First-principles data

| formula | space group | case | theory | remark | result |
|---|---|---|---|---|---|
| tetragonal NbW7 | P4/mmm, No. 123 | at 12 gigapascals | HISS+SOC | - | electronic density of states near the Fermi level (within about 0.2 eV) 0.229 states/eV per atom |
| AlPb2NbO6 | Amm2 | - | HSE | - | calculated energy band gap 2.50 eV |
| tetragonal Mg4ZrAg5 | P4/mmm, No. 123 | biaxially strained by +1% in the (110) plane | r²SCAN | - | out-of-plane strain normal to (110) -0.733 % |
| orthorhombic Ni5Si3 | Cmmm, No. 65 | - | r²SCAN | - | enthalpy of formation -0.47 eV atom⁻¹ |
| NbW3SSe7 | P3m1 | - | TASK | - | electronic density of states near the Fermi level (within about 0.4 eV) 0.209 states/eV per atom |
| trigonal CsZnIrCl6 | P312, No. 149 | - | GGA-PBEsol | - | lowest zone-centre optic mode frequency (negative when imaginary) 41.25 1/cm; mean high-frequency relative permittivity 3.286; zero-frequency electronic refractive index (directional average) 1.813; birefringence Δn (ne − no) -0.217 |
| orthorhombic Ga2Al3As4Sb | Imm2, No. 44 | - | r²SCAN | - | harmonic average of the effective mass of holes over crystal directions 0.206 m₀; arithmetic mean of the Voigt and Reuss shear moduli 42.18 GPa; Hill-averaged Young's modulus 105.4 GPa; Hill-averaged Poisson ratio 0.249; hardness (Vickers, empirical estimate) 6.369 GPa |
| hexagonal Y3FeGa5 | P-62m, No. 189 | - | DFT-LDA | doubtful | enthalpy of formation -0.63 eV atom⁻¹ |